Simulation summary

Cu2InBSe4 [I-4], elements: metals; DFT-HSE06; lowest E_f (antisite pair): 0.77 eV
InGaN2 [Pmc21], elements: metals; DFT-HSE06; lowest E_f (antisite pair): 0.14 eV
Ti3MoAl2 intermetallic [P-3m1], elements: metals; DFT-r2SCAN; lowest E_f (antisite pair): 0.35 eV